Simulation summary

Q: What does PET-OMat-S (machine-learned potential) give for tetragonal GaAl2P2Sb in I-4m2, No. 119 (+1% biaxial strain in the (001) plane)?
A: The V/N is 24.0 Å³ per atom.

Task: estimate the HSE06 hybrid DFT result for tetragonal V3Mo5 in P4/mmm, No. 123 (-1% biaxial strain in the (001) plane).
Answer: V/N 14.2 Å³ per atom

Task: estimate the rVV10 result for SnZr3SeTe7 in Pm.
Answer: V/N 31.9 Å³ per atom

Task: estimate the HSEsol result for tetragonal Pb4HgS3Se2 in I4mm, No. 107.
Answer: V/N 25.7 Å³ per atom

Task: estimate the DFT (PBEsol) result for Ba8P4SO in C2/m.
Answer: V/N 33.3 Å³ per atom

Q: What does DFT (PBEsol) give for TiAu2Cu in P4/mmm?
A: The V/N is 15.3 Å³ per atom.

Task: estimate the DFT (PBEsol) result for orthorhombic Al2SSe2 in Imm2, No. 44.
Answer: V/N 23.7 Å³ per atom

Q: What does DFT (PBEsol) give for orthorhombic NbAu in Cmme, No. 67?
A: The V/N is 17.2 Å³ per atom.